Calculated properties

At the optB88-vdW//r2SCAN+rVV10 level, the reaction Hf(NMe2)4 → HfC8H24N4(H)* (in which the surface's O-H bond parts, with what it took from the surface in brackets; Hf(NMe2)4 = tetrakis(dimethylamido)hafnium) on amorphous HfO2 surface with an OH density of 6.7 nm⁻² (1.19 nm² of surface per supercell) (remark: r2SCAN+rVV10 missed its lab check on barriers; from a constrained structure, not a true saddle; one patch of a glass that a learned potential made) shows a transition-state energy (relative to the separated reactants) of -2.28 eV.

At the HISS level, antisite zinc on the gallium sublattice (Zn_Ga) in monoclinic IGZO (P2/m) (cation-ordered cell, M = 2 μB at charge +1, M = 1 μB at charge 0, metastable structure in charge state +1) (remark: such values missed their lab check) shows an effective phonon energy (charge +1, along the +1/0 configuration coordinate) of 25 meV, a relaxation energy (charge 0, from the geometry of charge +1) of 1.36 eV, a Huang Rhys factor (charge 0, from the geometry of charge +1) of 41, an effective phonon energy (charge 0, along the +1/0 configuration coordinate) of 30 meV and an emission width at 0 K (electron capture at charge +1) of 0.51 eV.

At the r²SCAN level, a Ga atom (with a share of the trapped electrons; neighbours O at 1.91, 1.92 and 1.96 Å; nearest metal Zn at 2.49 Å; 1.54 Å from the defect) at an O vacancy holding one H (charge -1; as H on metal; the missing O was bonded to 1 Ga and 2 Zn; nearest metals Ga at 1.5 Å, Zn at 1.7 Å, Zn at 1.8 Å, Zn at 2.7 Å and Ga at 3.3 Å) in amorphous In-Ga-Zn oxide (In:Ga:Zn = 1:3:6) (remark: not checked against measurements; a learned potential made the glass; metals trap two of the electrons, and in HSE06 such forms are almost never as stable as charge +1; without the cell's charged background, about 0.2 eV higher per unit of positive charge; with the core hole its sign may differ) shows an initial-state Ga 1s binding-energy shift (relative to its element's mean in the defect-free film) of 0.09 eV and an initial-state Ga 1s binding-energy shift (relative to the same atom without the defect) of 0.14 eV.

According to HSE06, substitutional carbon on the oxygen site neighboring substitutional nitrogen on the oxygen site (C_O–N_O) in monoclinic zirconia (P21/c) (lowest formation energy configuration for each q) (remark: not checked against measurements) has a lowest principal value of the elastic dipole (positive if it expands the crystal) (charge +1, Fermi level at the valence band top) of -4.3 eV, a middle principal value of the elastic dipole (positive if it expands the crystal) (charge +1, Fermi level at the valence band top) of 2.6 eV and a highest principal value of the elastic dipole (positive if it expands the crystal) (charge +1, Fermi level at the valence band top) of 5.2 eV.

According to ωB97X-D3(BJ), gaseous WF5(OSiMe3)⁻ (doublet, anion of: pentafluoro(trimethylsiloxo)tungsten) has a shortest W-F distance (center to ligand) of 1.882 Å, a longest W-F distance (center to ligand) of 1.949 Å, a W-O distance of 1.874 Å, a smallest F-W-F angle of 88 degrees, a largest F-W-F angle of 179 degrees and a smallest F-W-O angle of 88 degrees.

According to r2SCAN+rVV10, Ni adatom on a freestanding InSe monolayer (remark: the carrier is lower when delocalised; such values missed their lab check) has a transition level above valence band (+2/+1) of -0.85 eV, a transition level below conduction band (+2/+1) of 2.92 eV and a transition level relative to the vacuum level (+2/+1) of -7.12 eV.

At the B2GP-PLYP-D3(BJ)//ωB97X-D3(BJ) level, the process e⁻ + SnCl(NH2)2 → SnCl(NH2) + NH2⁻ (dissociative attachment, gas phase) (remark: not checked against measurements) shows a thermochemical threshold energy at 0 K of 0.46 eV.

At the r2SCAN ΔSCF on r2SCAN+rVV10 geometries level, an S atom (in a molecule with no bond to the surface; bonded to H and C) of intact adsorbed PhSH on CH3-functionalized a-SiO2 with 4.1 Si-CH3 sites per nm² (adsorbed at an areal density of 0.69/nm²) (remark: not checked against measurements; one small patch, and a learned potential made the glass) shows a core-level S 2p3/2 binding-energy shift (relative to S bonded to H and C in gaseous PhSH) of -1.09 eV, an initial-state part of the S 2p3/2 shift (relative to S bonded to H and C in gaseous PhSH) of -0.28 eV and a final-state (screening) part of the S 2p3/2 shift (relative to S bonded to H and C in gaseous PhSH) of -0.81 eV.

According to r2SCAN+rVV10, the C11b MoSi2(110) / one sheet of graphene / C11b MoSi2(110) junction (listed from the bottom up, matched at 4:13:4 surface cells, strained by up to 1.1%, each crystal's close-packed rows turned from the last one's by 16° then 16°, taking the sheet's zigzag rows) (remark: an idealized interface) has a net Bader charge per area of the lower MoSi2 of 0.5 e/nm², a net Bader charge per area of the graphene of -1.1 e/nm² and a net Bader charge per area of the upper MoSi2 of 0.5 e/nm².

According to ωB97X-D3(BJ), gaseous GeN⁻ (singlet, anion of: germanium mononitride) has a Ge-N distance of 1.661 Å.

At the transition-state theory on HSE06-D3(BJ)//r2SCAN+rVV10 level, the reaction O-H* + MoCl5 → O-MoCl4* + HCl at a full inhibitor layer of acetic acid (bound by AcOH + OH* → C2H3O2* + H2O; 5.4 per nm²) on amorphous Al2O3 surface with an OH density of 7.2 nm⁻² (1.11 nm² supercell, gas pressure 10 Pa) (remark: not checked against measurements; a higher saddle may lie on the way; a surface atom is drawn up, over an unknown barrier; an unconfirmed saddle; one patch of a glass that a learned potential made; other bonds change too; the reference layer relaxed to a lower form; the slab has a lower form; with estimated vibrations) shows a Arrhenius activation energy of the reaction from the adsorbed state (400 °C) of 2.82 eV, a log10 of the rate constant of the reaction from the adsorbed state in s⁻¹ (400 °C) of -7.9 and a log10 of the reaction probability per collision (400 °C) of -18.9.

According to PBE0-D3(BJ)//ωB97X-D3(BJ), the reaction SiF(OSiH3)(g) + e⁻ → Si(OSiH3)(g) + F⁻(g) (remark: not checked against measurements) has a thermochemical threshold energy at 0 K of 3.12 eV.

According to RPBE on r2SCAN+rVV10 geometries, Ta adatom on free-standing 1L 1H-MoS2 with one V_Mo point defect (remark: the same calculation in r2SCAN+rVV10 missed its lab check) has a binding energy (at its deepest site, against the free atom, positive if bound) of 14.60 eV and an energy relative to an adatom on the pristine sheet (at its deepest site) of -12.29 eV.

According to PBE0-D3(BJ), gaseous InMe3(OMe2) has a In-C distance (centre to ligand) of 2.172 Å, a In-O distance (centre to ligand) of 2.446 Å, an intrinsic atomic orbital charge on the central In of 0.96 e and a Bader charge on the central In of 1.30 e.

At the CCSD(T)//ωB97X-D3(BJ) level, the gas-phase reaction MoF6 + Si(CH3)(OSiH3)3 → Mo(CH3)F5 + SiF(OSiH3)3 (second reactant: a molecular model of a methyl; surface modeled: a low-k organosilicate) (remark: not checked against measurements) shows a reaction enthalpy at 298 K of -39.8 kJ/mol.

According to r2SCAN on r2SCAN+rVV10 geometries, a C atom (bonded to H, O and C, and to Ru of the surface) of intact adsorbed butanal on Ru(0001), with a quarter layer of O in hcp hollows (2×2) (coverage 0.99 per nm²) has a Bader charge of C (ground state) of 0.41 e, a Bader charge of C (with the core hole, counting its charge) of -0.51 e and an adsorbate's gain of Bader electrons with the core hole (which overstates the charge transfer) of 0.82.

According to scalar-relativistic MP2, the Cu + Ir system (two neutral atoms in free space) (for the lowest-energy unrestricted determinant found) (remark: unlike r2SCAN's) has a net number of unpaired spins (1.6 Å apart) of 0.00.

At the HSE06 (partly with r2SCAN force constants) + T-matrix and Boltzmann transport level, a substitutional platinum dopant (Pt_C) in diamond (carbon) (charge state +1, 1 unpaired electron, free-carrier scattering neglected, defect concentration 1 × 10²⁰ cm⁻³, T = 300 K, RTA) (remark: the same calculation in r2SCAN missed its lab check on dopants that give free carriers; leaves out scattering by the defect's spin or reorientation; rough, as its electronic state depends on the k-points; the force constants are rough) shows a phonon frequency (below which 50% of the heat is carried) of 15 THz and a phonon mean free path (below which 50% of the heat is carried) of 82 nm.

According to r2SCAN-D4//ωB97X-D3(BJ), gaseous CuCl(PF3) (name: chloro(trifluorophosphine)copper) (remark: not checked against measurements; the double hybrid and the other functionals disagree) has an adiabatic ionization energy of 9.74 eV.

At the r2SCAN with spin–orbit coupling level, Heusler Ni2HfGa (geometry optimized at the r²SCAN level) shows a ballistic conductance per area (across the (001) plane) of 0.636 ×10¹⁵ S/m², a ballistic conductance per area (across the (110) plane) of 0.702 ×10¹⁵ S/m² and a ballistic conductance per area (across the (111) plane) of 0.747 ×10¹⁵ S/m².

According to RPBE, an isolated Cu adatom at an Ru-alloyed A-type step edge on Cu(111) (Ru in alternate edge sites) (remark: the same calculation in r2SCAN+rVV10 missed its lab check on metal adatoms; the added element's arrangement is assumed) has an adsorption energy at the step's foot, from the free atom (negative if bound) of -2.997 eV.

At the RPBE//rev-vdW-DF2 level, the RuCl2(CO)3* → RuCl(CO)3* + Cl* step on ruthenium/silicon-terminated CsCl-type RuSi(110) shows an activation barrier from the adsorbed reactant of 0.19 eV and an energy of the transition state relative to the gas-phase reactant of -0.99 eV.

According to RPBE//rev-vdW-DF2, SiH2Cl2/C49-TiSi2(021) (Si-terminated, a < c < b) (remark: the same calculation in rev-vdW-DF2 missed its lab check; some starts fell apart, so it may be short-lived) has an adsorption energy (negative if bound) of 0.16 eV and a formation energy (against HCl(g), SiH4(g) and H2(g)) of -1.26 eV.

According to r2SCAN+rVV10 with HSE06 band edges, W on Mo's site in 2H-MoSe2 (P63/mmc) (remark: a further charge may be stable) has an only stable charge of 0.00 e.